First-principles data

Zn0.25Cd0.75TiO3 (R-3), random alloy | DFT (r2SCAN) | volume: 11.4 Å³ per atom
orthorhombic Cu4Ge3SiO12 (Pmm2, orthorhombic) | hybrid DFT (HSE06) | calculated layer band gap: 4.11 eV
orthorhombic FeSO4(100) slab (Pnma, orthorhombic), terminated by half a plane of Fe over 3 O | r2SCAN+U | surface energy: 0.81 J/m²
orthorhombic Y6RuRh5(100) slab (Cmmm, orthorhombic), terminated by Y6RuRh5 over Y6RuRh5 | DFT (r2SCAN) | surface energy: 1.52 J/m²